Computed values

a-ZrO2, one Kr atom, energetically preferred site in one glass model, centered 2.08 Å from the nearest atom of the unperturbed network, closest approach Kr–O at 2.70 Å
functional: r²SCAN on r²SCAN+rVV10 geometries
remark: not checked against measurements; a learned potential made the glass
E_sol (vs. free gas, < 0 if bound): 2.34 eV

cobalt disilicide (CoSi2) (space group Fm-3m, no. 225), Ta_Si, rich conditions defined by equilibrium with the elemental solids or by vacancy formation energies falling to zero, other intermetallic or compound phases disregarded
functional: DFT-r2SCAN
remark: not checked against measurements
dissolution energy of Ta from bulk Ta (Co-rich): -0.04 eV
dissolution energy of Ta from bulk Ta (Si-rich): 0.58 eV

dititanium nitride (Ti2N) (space group P42/mnm, no. 136), Sn_N
functional: optB86b-vdW on r²SCAN geometries
remark: not checked against measurements
defect formation energy of dissolved Sn, chemical potentials set by bulk Sn and N2: 9.61 eV

tantalum disilicide (TaSi2) (space group P6222, no. 180), Ti_Ta
functional: optB86b-vdW on r²SCAN geometries
remark: not checked against measurements
solution energy of Ti relative to bulk Ti and bulk Ta: -0.44 eV

a-SiO2, one CO2 molecule, deepest energy well in a single cell, centered 3.17 Å from the closest atom of the undisturbed matrix, with a closest O–O contact of 3.04 Å
functional: PBE0-D3(BJ) on r²SCAN+rVV10 geometries
remark: not checked against measurements; a learned potential made the glass
E_sol (vs. free gas, < 0 if bound): -0.43 eV

interstitial Ru atom in amorphous hydrogenated silicon carbonitride, a-SiCN:H, containing 39 at.% H, +1 charge state, Fermi level at the middle of the gap, averaged over supercells using the most stable site in each
functional: HSE06 on r²SCAN geometries
remark: not checked against measurements; the glass is a bond-switching model; the glass settled further in some cells
insertion energy relative to an isolated Ru atom: -2.66 eV

Y interstitial in a-Ti42C17N41, relaxed from the largest voids, site-averaged
functional: RPBE on r²SCAN geometries
remark: not checked against measurements; a learned potential made the glass
incorporation energy with respect to bulk Y: -2.46 eV

MoN (space group Pnma), Ag on N's site
functional: PBEsol on r²SCAN geometries
remark: not checked against measurements; the perfect host can distort, which makes this less sure
defect formation energy of dissolved Ag, chemical potentials set by bulk Ag and N2: 7.52 eV

an extra Sn atom in organosilicate glass (SiCOH) with two methyl groups to three Si, charge 0, mean over cells' lowest sites
functional: PBEsol on r²SCAN geometries
remark: not checked against measurements; the glass is a bond-switching model
incorporation energy with respect to bulk Sn: 2.31 eV
insertion energy relative to an isolated Sn atom: -1.26 eV

dimolybdenum nitride (Mo2N) (space group I41/amd, no. 141), Ag_i
functional: RPBE on r²SCAN geometries
remark: not checked against measurements; the host's order may not be its lowest; the perfect host can distort, which makes this less sure; the ideal crystal is unstable in this method; a lower, rearranged form of the interstitial may be missing
E_sol(Ag) vs. bulk Ag: 5.47 eV

organosilicate glass (SiCOH) with two methyl groups to three Si (modelled as Si27C18O45H54), one Xe atom, at one cell's lowest site, centred 2.93 Å from the nearest atom of the undisturbed glass, closest contact Xe to H 3.29 Å
functional: r²SCAN on r²SCAN+rVV10 geometries
remark: not checked against measurements; the glass is a bond-switching model
E_sol (vs. free gas, < 0 if bound): 0.10 eV

nickel monoaluminide (NiAl) (space group Pm-3m, no. 221), O bound to the Al vacancy, 4 Al and 1 Ni neighbouring O, after migration of one Ni from its own sublattice to that of Al, energy to create the vacancy included, O supplied by H2O liberating H2, Al removed to a pure Al reservoir
functional: RPBE on rescaled r²SCAN geometries
remark: not checked against measurements
solution energy E_sol excluding zero-point energy: 2.83 eV
energy of dissolution (r2SCAN ZPVE included): 2.61 eV